Y₈MnSc₁₈N₂₇ in C2/m, (1 1 1) face / r2SCAN (remark: may be polar) / surface formation energy 1.6 J m-2
HfZrS₆ in Pm / r²SCAN+D4 / rigidity modulus 25 GPa / Young modulus 62 GPa
Ag₂SiF₆ in P3̄m1 / r²SCAN+rVV10 (remark: or more) / effective hole mass m_h* along the direction of largest mass 50 m0
La₂Fe₂Si₂C in C2/m / r2SCAN / heat of formation -0.5 eV atom⁻¹
ThCu₅Sn in Pnma, (0 1 1) face / RPBE / RPBE adsorption energy of O -1.50 eV / DFT-RPBE OH adsorption energy -1.63 eV / ΔE_O* − ΔE_OH* from RPBE 0.13 eV
Nb₂AlB₆ in P6/mmm / r²SCAN+rVV10 / bulk elastic modulus 249 GPa
perovskite DyRhO₃ / r2SCAN (remark: 4f moments left out) / magnetic moment per atom 0.0 Bohr magnetons per atom
In₃VO₇ in Cmcm, (1 1 0) face / the study of a molecule's splitting in DFT (r²SCAN, on a path from the gas that only a learned potential relaxed) (remark: on (110)) / r2SCAN H₂O(g) dissociative chemisorption barrier 0.00 eV
Hf3Ni4Si4 in Immm / r2SCAN / theoretical band gap 0.0 eV
Mg5CdS6 in P31m / HSE06 / theoretical band gap 4.1 eV
TlY₃Te₂ in Immm, neutral Va_Te, Te-rich growth conditions / r²SCAN+rVV10 / E_form 4.4 eV
Ni₃Si₄ in Pnma, (4 1 2) face, spin-restricted / r2SCAN / WF 4.8 eV
Ag₃SbSe₂S₂ in C2 / r²SCAN+rVV10 / magnetic moment per atom 0.0 Bohr magnetons per atom
Hf₅ZrN₆ in P3m1 / r2SCAN / heat of formation -1.9 eV atom⁻¹
antiperovskite Co₃InN, (1 0 0) face / r2SCAN / surface formation energy 1.4 J m-2
Ti₃Nb₂C₄ in C2/m / r2SCAN / density ρ 5.98 g/cm3 / formation energy with respect to competing phases 4 meV/atom / cohesive energy (E_coh) 7.24 eV atom⁻¹ / N(E_F) 0.31 per eV per atom
inverse Heusler Mn₂RuSi / r2SCAN / magnetic moment per atom 0.5 Bohr magnetons per atom
Ra₂HoSbO₆ in Fm3̄m / r2SCAN / heat of formation -2.9 eV atom⁻¹
HfFe₄P₂ in P4₂/mnm / r2SCAN / theoretical band gap 0.0 eV
Sr8Ga7 in P213, (100) surface / r2SCAN (remark: on (100), next to Ga and Sr) / adsorption energy ΔE_ads of N₂ dissociated into neighboring fragments, calculated with r2SCAN -1.59 eV
HfZrO4 in P-4m2 / HSE06 / theoretical minimum direct band gap 6.04 eV / theoretical E_g (with SOC) 5.96 eV
full-Heusler Fe₂TaGa / r2SCAN / cell volume per atom 13 Å³ per atom
MgIn2GeN4 in I-42m, (110) surface / HSE06, as a correction to r²SCAN+rVV10 / ionization energy I from DFT-HSE06 6.09 eV / depth of the HSE06 conduction band edge below the vacuum level at the most stable surface 3.97 eV
Mg₂Ir₅B₂As in P4/mbm / r2SCAN / density ρ 14.05 g/cm3 / formation energy with respect to competing phases 22 meV/atom / cohesive energy (E_coh) 5.89 eV atom⁻¹ / N(E_F) 0.27 per eV per atom
Cr₃Ir₇ in C2/m, (1 1 1) face / r2SCAN / surface formation energy 3.0 J m-2
KPrTe₂ in R3̄m, (101̄4) face / r²SCAN+rVV10 / surface formation energy 0.4 J m-2
AgSbSe3 in C2/m / r²SCAN+rVV10 / formation energy of the most stable exchange antisite pair 0.53 eV
Sc₅S₃ in Pnma, (0 1 1) face / r2SCAN / surface formation energy 0.8 J m-2
Cu₂ZnSiTe₄ in I4̄2m, (1 0 0) face / r²SCAN+rVV10 (remark: a learned potential puts a cut that couldn't be used 0.05 J/m² lower) / semilocal IP 5.53 eV / electron affinity (semilocal DFT) 4.90 eV
Cs₂GeI₄ in I4/mmm / HSE06+D3 / magnetic moment per atom 0.0 Bohr magnetons per atom
Na₂Ba₂Mg₁₅ in R3̄m / HSE06 / theoretical band gap 0.0 eV
Cs₂Sn₂ICl₅ in Amm2, Na_Sn / a hydrogen-like model (on r²SCAN+rVV10's band mass) (remark: a hydrogen-like estimate) / defect acceptor level above the valence band edge 0.00 eV / deepest defect transition level, from the nearer of the VBM and CBM 0.00 eV